Calculated properties

formula	symmetry	system	method	remark	result
(001)-oriented Ga₄SiO₈ surface	C2/m	t_film = 15.1 Å	PBEsol+D3(BJ)	-	conduction band minimum below the vacuum level 5.44 eV
Nb₄FeP	P4/mcc	P_{Fe} (q = 0), pure-element reservoirs, 24-atom supercell	HSE06 hybrid DFT	doubtful: it includes the strain energy of another functional's geometry	formation energy -4.84 eV
Co₁₀NiPtAl₄	Imm2	-	SevenNet-l3i5 (machine-learned potential)	-	incompressibility 191 GPa
Nb2WRh3Al6	Cmmm	-	r2SCAN meta-GGA	-	formation enthalpy -0.68 eV per atom
L12 AuCu₃	Pm3̄m	-	WC	-	electronic DOS in a window of about ±0.4 eV centered on the Fermi energy 0.270 states/eV per atom
NaBiTi₂O₆	P4mm	Biᵢ (q = 0), supercell size: 30 atoms	DFT (PBEsol)	-	max. displacement of host atoms 2.388 Å
Fe₃B₄	Immm	-	r2SCAN meta-GGA	-	a-axis length 2.902 Å; b-axis lattice constant 2.929 Å; unit-cell parameter c 12.75 Å
(001)-oriented LaSbO₄ surface	I4₁/a	t_film = 5.8 Å	optB88-vdW	-	ionisation energy 6.91 eV
Pt2PdGe	C2/m	-	MGGAC	-	electronic DOS in a window of about ±0.4 eV centered on the Fermi energy 0.286 states/eV per atom
BaHfAs₂	R3̄m	-	HSE06 hybrid DFT	-	electronic DOS in a window of about ±0.2 eV centered on the Fermi energy 0.095 states/eV per atom
MgLa12In3	P4/mmm	Hf substituting for La (site 2 of 5), 4.17% Hf	r2SCAN meta-GGA	doubtful: the cells may differ in a second way, such as a distortion that only some of them made, so their differences needn't come from the stated change	a-axis length 5.026 Å; unit-cell parameter c 20.45 Å; avg. dopant–NN distance (12 neighbors) 3.433 Å; ΔV_atom/V_atom -2.019 %
(112̄0)-oriented BaCaNi₄Ge₂ surface	P6̄m2	t_film = 4.1 Å	r2SCAN+rVV10	-	WF 3.34 eV
(100)-oriented beta-PbO₂ surface	-	t_film = 12.5 Å	HSE06 hybrid DFT	-	calculated Eg (direct) 1.180 eV
In₂PSb	P3m1	V_{In} (q = 0) (site 5 of 6), pure-element reservoirs, 36-atom supercell	BEEF-vdW	doubtful: it includes the strain energy of another functional's geometry	formation energy 0.59 eV
Co2Si	Pnma	-	HISS	-	electronic DOS in a window of about ±0.4 eV centered on the Fermi energy 0.157 states/eV per atom; spin polarization near the Fermi level 30.31 %; maximum site-projected spin moment 1.567 μ_B
(110)-oriented Au₂GaSb surface	I4̄2d	t_film = 9.6 Å	HISS	-	electronic DOS in a window of about ±0.2 eV centered on the Fermi energy 0.356 states/eV per atom
MnNi2Zn	Fm-3m	(110) surface, 6.0 Å film	DFT (PBEsol)	-	WF 4.74 eV
Ti₂TaNb₈	C2/m	-	r2SCAN meta-GGA	-	V/N 17.8 Å³ per atom
(100)-oriented Pd₃Te₂ surface	Cmcm	t_film = 7.8 Å	DFT-LDA	doubtful: it includes the strain energy of another functional's geometry	surface energy 0.76 J/m2
(110)-oriented HgZnTe₂ surface	I4̄2d	t_film = 8.9 Å	Stillinger-Weber (force field)	-	surface energy 0.56 J/m2
(112̄0)-oriented TiSiC₂ surface	R3m	t_film = 6.3 Å	sX-LDA	doubtful: the cells may differ in a second way, such as a distortion that only some of them made, so their differences needn't come from the stated change	ionisation energy 4.66 eV
MgCdZnS₃	C2	Al_{Cd}, 1 of 5 replaced	HSE06 hybrid DFT	-	calculated width of the largest electronic gap close to EF 3.113 eV; calculated energy gap between occupied and unoccupied states 0.000 eV
SnPt₂S₂Se₄	C2/m	Sn_{Pt} (q = 0), supercell size: 27 atoms	rVV10	doubtful: the average over energy may be far from the value at the Fermi level itself, and can even change the other way	electronic DOS in a window of about ±0.4 eV centered on the Fermi energy 0.161 states/eV per atom
MgAg₂TiSe₄	I4̄	V_{Se} (q = 0), supercell size: 32 atoms	TASK	-	calculated width of the largest electronic gap close to EF 1.706 eV; calculated energy gap between occupied and unoccupied states 1.706 eV
PdRhSe₃	R3̄	Heᵢ (q = 0), pure-element reservoirs, 30-atom supercell	DFT (PBEsol)	-	formation energy 0.95 eV
TiMo₂AlC₂ MAX phase	-	-	HSE06 hybrid DFT	doubtful: the average over energy may be far from the value at the Fermi level itself, and can even change the other way	electronic DOS in a window of about ±0.4 eV centered on the Fermi energy 0.356 states/eV per atom
HfRh2Zn	P4/mmm	-	BEEF-vdW	-	electronic DOS in a window of about ±0.4 eV centered on the Fermi energy 0.191 states/eV per atom
BaAgCuSe₂	Cmme	-	DFT-LDA	-	formation enthalpy -0.84 eV per atom
(100)-oriented InAlS₂ surface	C2	t_film = 15.0 Å	optB88-vdW	doubtful: it includes the strain energy of another functional's geometry	surface energy 0.27 J/m2
(110)-oriented IrRhZnSn surface	F4̄3m	t_film = 11.0 Å	r2SCAN+SOC	doubtful: it includes the strain energy of another functional's geometry	surface energy 1.24 J/m2
MnPd₈	I4/mmm	-	DFT (PBEsol)	-	electronic DOS in a window of about ±0.4 eV centered on the Fermi energy 1.272 states/eV per atom; spin polarization near the Fermi level 13.97 %; maximum site-projected spin moment 3.879 μ_B
(100)-oriented BaCoO₃ surface	Cmcm	t_film = 8.5 Å	r2SCAN+rVV10	-	electronic DOS in a window of about ±0.2 eV centered on the Fermi energy 0.179 states/eV per atom; spin polarization near the Fermi level 47.38 %; maximum site-projected spin moment 1.966 μ_B